Computed values

When the V_Ti defect in anatase (TiO2) (total spin moment of 1 μB in the -3 charge state and 0 μB in the -4 charge state) is calculated with hybrid DFT (HSE06) (remark: one charge is never the lowest (negative U); the host also self-traps holes; from an extrapolated curve; such barriers missed their lab check, and real ones can be far lower), the classical thermal barrier for hole capture from the 1D configuration-coordinate model, starting charge state -4 is 0.01 eV and the Marcus hole-capture barrier, q = -4 is 0.02 eV. We ran HISS on O_i-O_i in monoclinic ZnGaInO4 (P2/m) (ordered cations, spin moment of 0 μB in the 0 charge state and 1 μB in the -1 charge state, with the 0 state in a metastable geometry) (remark: a lower electronic state was found; it has rearranged away from the named sites; one charge is never the lowest (negative U); the pair isn't bound at some charges; one vibration describes it poorly; such barriers missed their lab check, and real ones can be far lower) and found that its classical barrier for electron capture at charge state 0 (configuration-coordinate diagram) is 1.05 eV and its classical thermal barrier for hole capture from the 1D configuration-coordinate model, starting charge state -1 is 0.16 eV. We ran hybrid DFT (HSE06) on V_O-W_Hf in monoclinic HfO2 (P21/c) (on the 3-fold Hf-coordinated O site (mean O–Hf 2.08 Å), magnetic moment 2 μB in the +2 charge state and 1 μB in the +1 state, metastable configuration for charges +2 and +1) (remark: such barriers missed their lab check, and real ones can be far lower) and found that its classical barrier for electron capture at charge state +2 (configuration-coordinate diagram) is 0.50 eV and its nonradiative electron capture barrier in the Marcus approximation, charge state +2 before capture is 0.45 eV. When the Ti_i defect in GaAs (total spin moment of 2 μB in the +2 charge state and 3 μB in the +1 charge state) is calculated with HISS (remark: such barriers missed their lab check, and real ones can be far lower), the classical barrier for electron capture at charge state +2 (configuration-coordinate diagram) is 1.47 eV, the nonradiative electron capture barrier in the Marcus approximation, charge state +2 before capture is 1.25 eV and the Marcus hole-capture barrier, q = +1 is 0.94 eV.